Simulation summary

Task: estimate the DFT (r2SCAN) result for a neutral Ni vacancy in Ni2Se3 [R-3c] (30-atom cell).
Answer: mean radial displacement of the defect's first coordination shell (positive outward) -0.021 Å and maximum host-atom displacement Δr_max 0.175 Å

Task: estimate the DFT-PBEsol result for neutral germanium on the aluminum site (Ge(Al)) in BaAlGe [P-6m2] (24-atom supercell).
Answer: mean radial displacement of the defect's first coordination shell (positive outward) 0.036 Å and maximum host-atom displacement Δr_max 0.061 Å

Task: estimate the DFT-PBEsol result for a neutral missing phosphorus atom (V(P)) (9-fold site) in CrNiP [P-62m] (27-atom supercell) (remark: doubtful).
Answer: mean radial displacement of the defect's first coordination shell (positive outward) -0.053 Å and maximum host-atom displacement Δr_max 0.139 Å

Task: estimate the DFT (r2SCAN) result for a neutral As vacancy in MoPAs [C2/m] (36-atom cell).
Answer: mean radial displacement of the defect's first coordination shell (positive outward) 0.000 Å and maximum host-atom displacement Δr_max 0.163 Å

Task: estimate the DFT (r2SCAN) result for a neutral Pd vacancy in FePt6Pd [P4/mmm] (32-atom cell).
Answer: mean radial displacement of the defect's first coordination shell (positive outward) -0.049 Å and maximum host-atom displacement Δr_max 0.057 Å

Q: What does DFT (r2SCAN) give for a neutral missing oxygen atom (V(O)) in Ba2TiMoO6 [I4/mmm] (30-atom supercell)?
A: The mean radial displacement of the defect's first coordination shell (positive outward) is 0.106 Å and the maximum host-atom displacement Δr_max is 0.141 Å.

Task: estimate the DFT (r2SCAN) result for a neutral missing nickel atom (V(Ni)) (7-fold site) in SrNi3Si2 [P6_3/mmc] (36-atom supercell).
Answer: mean radial displacement of the defect's first coordination shell (positive outward) -0.094 Å and maximum host-atom displacement Δr_max 0.271 Å

Q: What does DFT (r2SCAN) give for a neutral missing scandium atom (V(Sc)) (site 1 of 2) in MgSc2HfO6 [R3] (40-atom supercell)?
A: The mean radial displacement of the defect's first coordination shell (positive outward) is 0.212 Å and the maximum host-atom displacement Δr_max is 0.299 Å.

Q: What does DFT (r2SCAN) give for neutral silver on the scandium site (Ag(Sc)) (4-fold site) in Sc6AgTe2 [P-62m] (27-atom supercell)?
A: The mean radial displacement of the defect's first coordination shell (positive outward) is 0.022 Å and the maximum host-atom displacement Δr_max is 0.175 Å.

Task: estimate the DFT (r2SCAN) result for a neutral Zr vacancy (site 2 of 2) in Zr2TiMoC4 [R3m] (32-atom cell).
Answer: mean radial displacement of the defect's first coordination shell (positive outward) 0.038 Å and maximum host-atom displacement Δr_max 0.147 Å

Task: estimate the hybrid DFT (HSE06) result for a neutral missing sulfur atom (V(S)) (site 1 of 4) in Sn3PtS6Te2 [Cm] (24-atom supercell).
Answer: mean radial displacement of the defect's first coordination shell (positive outward) 0.070 Å and maximum host-atom displacement Δr_max 0.687 Å

Task: estimate the DFT (r2SCAN) result for a neutral missing oxygen atom (V(O)) (site 6 of 8) in ordered Hf0.5Zr0.5GeO4 [Pm] (24-atom supercell).
Answer: mean radial displacement of the defect's first coordination shell (positive outward) -0.019 Å and maximum host-atom displacement Δr_max 0.541 Å

Q: What does DFT (r2SCAN) give for a neutral missing platinum atom (V(Pt)) in Ir3Pt [P4/mmm] (48-atom supercell)?
A: The mean radial displacement of the defect's first coordination shell (positive outward) is -0.060 Å and the maximum host-atom displacement Δr_max is 0.128 Å.

Task: estimate the DFT (r2SCAN) result for a neutral Ti vacancy (site 3 of 3) in TaTi5C4Si2 [P-3m1] (48-atom cell).
Answer: mean radial displacement of the defect's first coordination shell (positive outward) 0.094 Å and maximum host-atom displacement Δr_max 0.115 Å

Task: estimate the DFT (r2SCAN) result for a neutral Au-on-Ag antisite in PtAu4Ag [Cmmm] (36-atom cell).
Answer: mean radial displacement of the defect's first coordination shell (positive outward) 0.005 Å and maximum host-atom displacement Δr_max 0.017 Å

Task: estimate the DFT-PBEsol result for a neutral Se vacancy (site 2 of 3) in CsKSe5 [Cm] (28-atom cell).
Answer: mean radial displacement of the defect's first coordination shell (positive outward) 0.157 Å and maximum host-atom displacement Δr_max 0.425 Å